Crystal; Functional; Remark; Result
tetragonal AgInS2(103) with a tetragonal AgAlS2(103) overlayer; DFT-HSE06; not checked against measurements; "valence band offset ΔE_v (positive if lower in the substrate) -0.38 eV; conduction band offset ΔE_c (positive if lower in the substrate) 1.35 eV"
trigonal HfS2(0001) on monoclinic Sc2Si2O7(010); r2SCAN+rVV10; -; "work of interfacial separation 0.41 J/m^2; shortest film–substrate distance 2.72 Å; dipole-induced potential shift at the interface -0.11 eV"